Simulation summary

crystal; space group; case; theory; formation enthalpy [eV/atom]; experiment
Pd₅Si₂F₂; P1̄; -; r2SCAN; -1.28; -
tantalum diarsenide; P2₁/c; -; r2SCAN; -0.10; -
WCr₂Se₅; P3̄; -; r²SCAN+rVV10; -0.71; -
Mn₆MgLi₇S₇Br₇; P3; -; r²SCAN+U+rVV10; -1.40; -
Fe₁₇ZnMg₆O₃₁N; P1; -; r2SCAN; -1.92; -
Be₄Si₂BPN₈; P1; -; r2SCAN; -1.26; -
IrScBiO₆; P2₁2₁2₁; -; r²SCAN+rVV10; -1.76; -
Cu2HfO5; P21; -; r²SCAN+U; -1.68; -
Hf3Pt4Sb4; I-42m; -; r2SCAN; -0.97; -
V₂TaZrSe₆; P2₁; -; r²SCAN+rVV10; -1.15; -
Ni₃Zn₃Cd₂Mg₁₃O₂₁; Cm; -; r²SCAN+U; -2.39; -
Ag3NiNbO5; P-1; -; r²SCAN+U; -1.39; -
Ca₅P₃; Pnma; -; r²SCAN+rVV10; -1.25; -
NbZrAg₃S₅; Pc; -; r²SCAN+rVV10; -0.92; -
In₂K₃; P4₁32; -; r2SCAN; -0.07; -
AlInO₃; P31c; no spin; r²SCAN+U; -2.60; -
Cu₃Ni; R3̄m; -; r2SCAN; 0.02; -
manganese orthosilicate; Fddd; -; r²SCAN+U+rVV10; -2.50; Mn2SiO4 (Pnma): formation enthalpy = -1730.5 kJ/mol (298 K)
Pt3RhO5; P1; -; r2SCAN; -0.58; -
Ir₂CoS₄; Fd3̄m; -; r2SCAN; -0.52; -
GaCoRh₂; Fm3̄m; -; r2SCAN; -0.37; -
ordered Zr₀.₂₅Ti₀.₇₅N; Cmmm; -; r2SCAN; -1.89; -
AlCuBi₂S₅; Pmm2; -; r²SCAN+rVV10; -0.60; -
Fe6Ta4O19; P-31m; -; r2SCAN; -2.20; -